DFT results

| crystal | method | remark | log10 of the rate constant of the forward reaction in s⁻¹ at 200 °C | log10 of the rate constant of the forward reaction in s⁻¹ at 300 °C | log10 of the rate constant of the forward reaction in s⁻¹ at 400 °C | log10 of the site-normalized backward rate constant in s⁻¹ at unit coverages, 300 °C |
|---|---|---|---|---|---|---|
| CH2C(CH)OH* → CH2C(CH)O* + H* on Ru(10-15) | harmonic transition-state theory on rev-vdW-DF2 | this method missed its lab check on barriers | 10.4 | 10.9 | 11.2 | 2.4 |